Computed values

tetragonal MnZr2B2 (space group P4/mbm) was studied in r2SCAN meta-GGA, where its Zr 4d electron count per atom (filled states) equals 3.0, its E_F-referenced center of mass of the occupied Zr 4d partial DOS equals -2.42 eV, its Mn 3d electron count per atom (filled states) equals 5.6, its E_F-referenced center of mass of the occupied Mn 3d partial DOS equals -2.59 eV, its B 2p electron count per atom (filled states) equals 2.6 and its E_F-referenced center of mass of the occupied B 2p partial DOS equals -2.85 eV.

Within r2SCAN meta-GGA, ZnPt2Se3 (space group P-3m1) is found to have a bare conduction-electron plasma energy E_p of 1.67 eV, a lowest unscreened intraband plasma energy over electric-field directions of 1.24 eV, a ħω of the lowest plasmon of 20.28 eV, a fraction of incident sunlight absorbed by an opaque specimen of 50 %, a visible light transmission (VLT) through a 10 nm film of 23 % and a width of the photon-energy range with hyperbolic dispersion of 0.00 eV.

trigonal AlIn2KCl6 (space group P-3m1) was studied in r2SCAN+rVV10, where its average Bader volume of K equals 21.2 Å³, its average Bader volume of In equals 31.2 Å³, its average Bader volume of Al equals 4.2 Å³ and its average Bader volume of Cl equals 29.8 Å³.

tetragonal Al4RuLaGe2 (space group P4/mmm) was studied in r2SCAN meta-GGA, where its DOS at the Fermi level equals 0.28 per eV per atom.

Within r2SCAN meta-GGA, orthorhombic RaSi6ON8 (space group Imm2) is found to have a formation energy relative to the convex hull of 0.0 meV/atom, an E_coh of 5.95 eV per atom, a mass per unit volume of 4.51 g/cc and a formation energy E_f calculated with spin–orbit coupling (SOC) of -1.533 eV per atom.

Within r2SCAN+rVV10, rhombohedral AuCs3S2 (space group R-3c) is found to have a bulk/shear modulus ratio of 3.57, a speed of sound (longitudinal) of 2.40 km s⁻¹, a shear sound velocity of 1.08 km s⁻¹, an average speed of sound of 1.22 km s⁻¹, a Debye temperature of 107 K and a minimum phonon thermal conductivity of 0.22 W m⁻¹ K⁻¹.

tetragonal Rh5Ti4Sc (space group P4/mmm) was studied in r2SCAN meta-GGA, where its optical absorption per unit volume of a small spherical particle in water between 400 and 700 nm equals 11 μm²/μm³ and its optical absorption per unit volume of a small spherical particle in water between 700 and 1350 nm equals 6.3 μm²/μm³.

Within r2SCAN meta-GGA, MgGa6Sn (space group P4/mmm) is found to have an E_form of 0.09 eV per atom.

Within r2SCAN meta-GGA, Ba2Bi2O7 (space group Imma) is found to have an incompressibility of 112 GPa.

hexagonal Zn3ScLa2 (space group P6_3/mmc) was studied in r2SCAN meta-GGA, where its Zn 3d electron count per atom (filled states) equals 9.9 and its E_F-referenced center of mass of the occupied Zn 3d partial DOS equals -7.04 eV.

Within HSE06 hybrid DFT, rhombohedral Ag3BaF12 (space group R-3c) is found to have a computed bandgap energy of 0.00 eV.

monoclinic ZnNi2Sr2 (space group C2/c) was studied in r2SCAN meta-GGA, where its DOS at the Fermi level equals 0.49 per eV per atom.

Within r2SCAN+U, monoclinic Cu4Y8SrBa3O20 (space group Pm) is found to have an average Bader volume of Ba of 22.7 Å³, an average Bader volume of Sr of 17.7 Å³, an average Bader volume of Y of 12.0 Å³, an average Bader volume of Cu of 9.8 Å³ and an average Bader volume of O of 13.4 Å³.

Rb2NaOBr (space group P4/mmm) was studied in r2SCAN+rVV10, where its VB1–VB2 splitting equals 0.00 eV.

Cr(HSeO3)(SeO3)·2H2O (space group Pc) was studied in r2SCAN+U+rVV10, where its energy separation between the spin-up and spin-down valence band maxima equals 0.91 eV and its energy separation between the spin-up and spin-down conduction band minima equals 0.13 eV.

orthorhombic BiSnPd2 (space group Pmmn) was studied in r2SCAN meta-GGA, where its average Bader volume of Pd equals 19.7 Å³, its average Bader volume of Sn equals 20.6 Å³ and its average Bader volume of Bi equals 25.4 Å³.